DFT-PBEsol predicts that the (11-20) surface of Cu6Al (space group R-3m) (3.9 Å film) has a DOS within ~0.2 eV of EF of 0.385 states/eV per atom.
HSE12s gives a (100)-oriented surface of Ti₂Ni₂Ga (space group P4/mbm) (film 10.0 angstroms in thickness) a DOS within ~0.2 eV of EF of 0.673 states/eV per atom.
DFT (r2SCAN) gives Hf₄RuRh₃ (space group I4/mmm) a DOS within ~0.2 eV of EF of 0.752 states/eV per atom.
DFT-PBEsol predicts that a (110)-oriented surface of Ti₃TaCoAl₅ (space group P4mm) (film 5.9 angstroms in thickness) has a DOS within ~0.2 eV of EF of 0.951 states/eV per atom.
MGGAC predicts that Y₂IrNi (space group Amm2) has a DOS within ~0.2 eV of EF of 0.618 states/eV per atom and an average Fermi velocity of 3.987 10⁵ m/s.
DFT (r2SCAN) gives a (010)-oriented surface of CrRh₅ (space group Cmmm) (film 5.6 angstroms in thickness) a DOS within ~0.2 eV of EF of 1.232 states/eV per atom, a degree of spin polarisation around EF of 24.62 % and a maximum atom-resolved spin moment of 2.437 Bohr magnetons.
DFT (r2SCAN) predicts that a (001)-oriented surface of MnP-type RhGe (film 6.5 angstroms in thickness) has a DOS within ~0.2 eV of EF of 0.297 states/eV per atom.
DFT (r2SCAN) gives the (110) surface of B2 RhGa (space group Pm-3m) (10.6 Å film) a DOS within ~0.2 eV of EF of 0.357 states/eV per atom.
r2SCAN+SOC predicts that a (101)-oriented surface of Ta₅Cu₄Ge₄ (space group I4/m) (film 3.4 angstroms in thickness) has a DOS within ~0.2 eV of EF of 0.730 states/eV per atom.
TM gives the (10-10) surface of Sc3IrRh2Sn3 (space group P-62m) (12.8 Å film) a DOS within ~0.2 eV of EF of 0.707 states/eV per atom.
r2SCAN+SOC predicts that the (100) surface of SrScAs (space group I4/mmm) (8.7 Å film) has a DOS within ~0.2 eV of EF of 0.973 states/eV per atom.
DFT (r2SCAN) gives a (001)-oriented surface of Rh₂Sn (space group Pnma) (film 12.0 angstroms in thickness) a DOS within ~0.2 eV of EF of 0.858 states/eV per atom.
DFT (LDA) predicts that a (112̄0) surface slab of MgHfAs₂ (film thickness ~8 Å, plane indexed on the ordered lattice, Sb replacing the outermost As atoms) has a DOS within ~0.2 eV of EF of 0.340 states/eV per atom.
N12 predicts that a (110)-oriented surface of Pt₂ZnSi₂ (space group C2/m) (film 8.2 angstroms in thickness) has a DOS within ~0.2 eV of EF of 0.278 states/eV per atom.
SOGGA predicts that a (110) film of TaPt (about 9 Å thick ({11-22} on the underlying hexagonal axes), with Pd for the outermost Pt) has a DOS within ~0.2 eV of EF of 0.792 states/eV per atom.
hybrid DFT (HSE06) gives a (001) surface slab of AuBi (~12 Å thick, outermost Au replaced by Ag) a DOS within ~0.2 eV of EF of 0.350 states/eV per atom.
DFT-PBEsol gives a (110)-oriented surface of Ti₃TaRu₂ (space group P4/mmm) (film 6.5 angstroms in thickness) a DOS within ~0.2 eV of EF of 0.863 states/eV per atom.
DFT (r2SCAN) gives Mg₃La₃AuIn₂ (space group P6̄2m) a DOS within ~0.2 eV of EF of 0.814 states/eV per atom.
DFT-PBEsol predicts that a (100)-oriented surface of Pd₃Se₂ (space group Cmcm) (film 5.4 angstroms in thickness) (remark: doubtful) has a DOS within ~0.2 eV of EF of 0.463 states/eV per atom.
DFT-PBEsol predicts that a (110)-oriented surface of NiCuAl₂ (space group Fm3̄m) (film 4.1 angstroms in thickness) (remark: doubtful) has a DOS within ~0.2 eV of EF of 0.326 states/eV per atom.
DFT (LDA) gives a (100)-oriented surface of YMn₂PN (space group Cmcm) (film 3.6 angstroms in thickness) (remark: doubtful) a DOS within ~0.2 eV of EF of 0.990 states/eV per atom.
r2SCAN+D3(BJ) gives RuCuZn₂ (space group R3̄m) (remark: doubtful) a DOS within ~0.2 eV of EF of 0.468 states/eV per atom.
SCAN+rVV10 predicts that TaIr2 (space group Cmmm) has a DOS within ~0.2 eV of EF of 0.415 states/eV per atom.
optB88-vdW predicts that a (100)-oriented surface of LaPdSb₂ (space group P4/nmm) (film 4.5 angstroms in thickness) (remark: doubtful) has a DOS within ~0.2 eV of EF of 0.581 states/eV per atom.